DFT results

GaN(10-10) fully covered by NH2 on the top Ga sites and H on the top N sites, one per site, reaction N-H* + Hf(NMe2)4 → N-Hf(NMe2)3* + HNMe2 (first ligand exchange), in-plane supercell area 0.99 nm² by r2SCAN+rVV10 => ZPE shift of the forward reaction barrier, from the adsorbed state -0.08 eV, ΔZPE of the transition state relative to the separated reactants -0.09 eV, ΔZPE_ads before reaction -0.01 eV, ZPE contribution to the overall reaction energy, with reactants and products both at infinite separation 0.05 eV
bond scission of adsorbed CCHCHO that gives CCHCO* and H* on iridium (111) by rev-vdW-DF2 (remark: not checked against measurements) => reaction energy with each species adsorbed separately -0.08 eV